DFT results

PBEsol on rescaled r2SCAN geometries gives a freestanding 1.07 nm thick membrane with (111) surface orientation, made of AlSc in Pm3̄m (atomic layers: 11, termination: Al on both faces) (remark: not checked against measurements) an excess energy over the bulk crystal (0 K, surplus atoms referred to Al metal) of 0.362 eV/atom and an excess energy per nominal surface area (0 K, surplus atoms referred to Al metal) of 1.64 J/m².
r2SCAN meta-GGA gives a free-standing 1.05 nm thick (100) film of OsAl in Pm-3m (7 atomic layers, both faces Al-terminated) (remark: not checked against measurements) an excess energy over the bulk crystal (0 K, surplus atoms referred to Al metal) of 0.149 eV/atom and an excess energy per nominal surface area (0 K, surplus atoms referred to Al metal) of 0.93 J/m².